Calculations on the transition state for the gas-phase protolysis reaction TiF<sub>4</sub> + HBr → TiBrF<sub>3</sub> + HF (S = 0 pathway) with ωB97X-D3(BJ) yield a Ti-F distance (breaking bond) of 1.96 Å, a Ti-F Mayer bond order (breaking bond) of 0.52, a H-Br distance (breaking bond) of 1.64 Å, a H-Br Mayer bond order (breaking bond) of 0.54, a Ti-Br distance (forming bond) of 2.69 Å and a Ti-Br Mayer bond order (forming bond) of 0.56.
With r2SCAN, we obtain for In<sub>2</sub>O<sub>3</sub> (space group Ia-3) with 6.25% of the In atoms replaced by Se (1.9×10²¹ cm⁻³) (neutral dopants periodically arranged on sites of symmetry 1 with 6-fold oxygen coordination, undoped lattice constants from r2SCAN, SOC omitted) (remark: the same calculation in HSE06 missed its lab check; another form is close in energy, and other methods may prefer it) a computed change in the band gap on doping (between the host-like band edges) of 0.412 eV.
Calculations on an interstitial cobalt atom (Co<sub>i</sub>) in rutile GeO<sub>2</sub> (μ<sub>i</sub> = μ<sub>i</sub>(pure element) for every species) with HSE06 (remark: a lower state may be missing; a hybrid suits this metal reservoir poorly; not checked against measurements) yield a formation energy with Fermi level in mid gap of 1.19 eV, a most stable charge with Fermi level in mid gap of 2 e, a formation energy with Fermi level at valence band top (charge +3) of -4.04 eV, a formation energy with Fermi level at valence band top (charge +2) of -2.59 eV and a formation energy with Fermi level at valence band top (charge +1) of 0.40 eV.
With r2SCAN, we obtain for an O vacancy near the SiO<sub>2</sub>/polar-Al<sub>0.25</sub>Ga<sub>0.75</sub>N interfaces (a-SiO<sub>2</sub>, 5.6 Å from interface 1 on metal-polar Al<sub>0.25</sub>Ga<sub>0.75</sub>N(0001), site with 2 Si neighbours) (remark: one site in one model; not converged with the cell's size; the same calculation in HSE06 missed its lab check) a transition level above valence band of Al0.25Ga0.75N (+2/+1) of 2.17 eV and a transition level above valence band of Al0.25Ga0.75N (+1/0) of 2.31 eV.
Calculations on an intermediate local minimum on the PES of the gas-phase insertion WO<sub>2</sub>Cl<sub>2</sub> + GeH<sub>2</sub> → WO<sub>2</sub>(GeH<sub>2</sub>Cl)Cl (spin singlet, original and newly formed bonds coexisting) with PBE0-D3(BJ)//ωB97X-D3(BJ) (remark: not checked against measurements) yield an enthalpy at 298 K relative to the separated reactants of -137.2 kJ/mol.
Calculations on wurtzite AlN co-doped with Sr (8.33% of cation sites) and Ti (8.33% of cation sites) (zero stress, one Al<sub>40</sub>Sr<sub>4</sub>Ti<sub>4</sub>N<sub>48</sub> SQS supercell, best unconstrained minimum-energy path found for switching 48 f.u.) with LDA (remark: not checked against measurements) yield a switching barrier of 73.7 meV per formula unit.
With TASK, we obtain for C on Si's site with added F near the interface of nitrided SiO2 on the polar faces of 4H-SiC (nitrided SiO<sub>2</sub>/4H-SiC interface 1 (Si face, (0001)), 5.8 Å into the 4H-SiC) (remark: one site in one model; shallow levels aren't counted) a stable charge with the Fermi level at the VBM of 4H-SiC of 1 e and a stable charge with the Fermi level at the CBM of 4H-SiC of -1 e.
With RPBE at r2SCAN's lattice, we obtain for beryllium substituting for gallium paired with calcium substituting for gallium (Be<sub>Ga</sub>–Ca<sub>Ga</sub>) in beta-Ga<sub>2</sub>O<sub>3</sub> (defect charge -1, Ga_4c and Ga_6c sites, C1 point symmetry) a mean distance from Be to 4 O neighbours (for the defect's Be) of 1.653 Å.
Calculations on V migration by the vacancy mechanism in Ta2N (P-31m) (on Ta's site, paired with a vacancy of Ta) with RPBE on r2SCAN geometries (remark: not checked against measurements) yield a solute-vacancy binding energy (positive if they attract) of 0.17 eV.
With r2SCAN, we obtain for Sn on Hf's site next to interstitial Cu in monoclinic HfO2 (P21/c) (charge -1) a Bader charge of O (mean over 3 atoms 2.1 Å from the defect's centre) of -1.30 e, a Bader charge of O (one atom 2.5 Å from the defect's centre) of -1.33 e, a Bader charge of O (mean over 2 atoms 2.9 Å from the defect's centre) of -1.30 e, a Bader charge of Hf (one atom 3.0 Å from the defect's centre) of 2.64 e, a Bader charge of O (mean over 2 atoms 3.1 Å from the defect's centre) of -1.33 e and a Bader charge of Hf (one atom 3.2 Å from the defect's centre) of 2.63 e.
Calculations on CHCHCCHCHCHO* → CHCHCCHCHCO* + H* on Rh(100) with harmonic transition-state theory on optB88-vdW//rev-vdW-DF2 (remark: the same calculation in rev-vdW-DF2 missed its lab check on barriers) yield a log10 of the forward rate constant in s⁻¹ (200 °C) of 11.4, a log10 of the forward rate constant in s⁻¹ (300 °C) of 11.8, a log10 of the forward rate constant in s⁻¹ (400 °C) of 12.0 and a log10 of the backward rate constant in s⁻¹ (300 °C, per site at unit coverages) of 7.0.
With r2SCAN+rVV10, we obtain for a free-standing (101) slab of tetragonal (P42/nmc) Hf<sub>0.5</sub>Zr<sub>0.5</sub>O<sub>2</sub> with 6 cation layers (indexed on a 3.6 × 3.6 × 5.2 Å cell, Hf and Zr in alternate planes, with 2 H2O taken up on each face, doped with 1 Si for Hf per 45 Å² cell, dopants in the middle layers) (remark: not checked against measurements) a mean effective coordination number of Si of 4.0, a mean bond length of Si of 1.688 Å, a mean Bader charge of Si of 3.20 e and a mean change in the bond vectors far from the dopants of 0.08 Å.
With r2SCAN, we obtain for cubic TaKO<sub>3</sub> (Pm-3m) (cubic perovskite structure, relaxed shear deformation along [110] on (001)) (remark: past the first instability in r2SCAN) a distance between the K-O neighbours that the load stretches most (at 7% shear strain) of 2.894 Å, a distance between the K-O neighbours that the load stretches most (at 10.5% shear strain) of 2.931 Å, a distance between the K-O neighbours that the load stretches most (at 14% shear strain) of 2.970 Å, a distance between the K-O neighbours that the load stretches most (at 17.5% shear strain) of 3.010 Å, a distance between the K-O neighbours that the load stretches most (at 21% shear strain) of 3.052 Å and a distance between the K-O neighbours that the load stretches most (at 24.5% shear strain) of 3.095 Å.
With PBEsol, we obtain for Bi_2 cluster on the clean MgO(100) surface (lowest-energy geometry found, no chemical reaction with the support) (remark: the same calculation in r2SCAN+rVV10 missed its lab check) a binding energy per atom against isolated adatoms (positive if bound) of 1.24 eV, an energy to detach one atom as an isolated adatom of 2.47 eV and a binding energy per atom against free atoms (positive if bound) of 1.77 eV.
Calculations on chlorine substituting for carbon paired with phosphorus substituting for carbon (Cl<sub>C</sub>–P<sub>C</sub>) in 4H-SiC (4H polytype, charge -1, spin 1/2, on the hexagonal site of C and the quasi-cubic site of C, about C1 symmetry, nucleus: P with 4 Si at 2.10 to 2.15 Å, part of the defect, 4.85 Å from the atom with the most spin) with HSE06 (remark: probably depends on the cell's size; the isotropic part lacks core polarization) yield an isotropic ³¹P hyperfine coupling a of -0.98 MHz and an axial ³¹P hyperfine coupling b (A∥ = a + 2b) of 0.13 MHz.
Calculations on the F interstitial at the Si-terminated NiSi<sub>2</sub>(111)–N-terminated TiN(111) coincidence interphase boundary (solute coverage 1 atom per 0.88 nm², 7:12 coincidence cell, 10.9° rotation, TiN strained -2.8% and -2.8%) with RPBE (remark: the same calculation in r2SCAN missed its lab check; an idealized interface, with no sites tried inside the TiN; the fracture surfaces are metastable; the conductor would break within itself first) yield a Rice-Wang change in the work of separation per solute atom (negative if embrittling) (solute on the NiSi2 fracture surface) of -2.13 eV.